| Formula | System | Method | Remark | Result |
|---|---|---|---|---|
| amorphous Ga-Zn oxide (Ga:Zn = 5:1) | Ga atom (bonded to 4 O; 2.97 Å from the defect) at interstitial H (charge -1; as H on metal; nearest metals Ga at 1.6 Å, Zn at 1.9 Å, Ga at 3.0 Å, Ga at 3.2 Å and Ga at 3.2 Å) | LAK on r2SCAN geometries | such values missed their lab check; a learned potential made the glass; usually not the lowest form at this charge | ⁷¹Ga C_Q -11.6 MHz |
| a-In-Ga-O (cation ratio In:Ga = 1:2) | Ga atom (bonded to 5 O; 3.89 Å from the defect) at an O vacancy (charge 0; the missing O was bonded to 1 In and 2 Ga; nearest metals Ga at 1.6 Å, In at 1.7 Å, Ga at 1.9 Å, Ga at 3.0 Å and Ga at 3.4 Å) | r2SCAN | such values missed their lab check; a learned potential made the glass; the sign means little, as η is near 1 | ⁷¹Ga C_Q -9.9 MHz; η (EFG) 0.93 |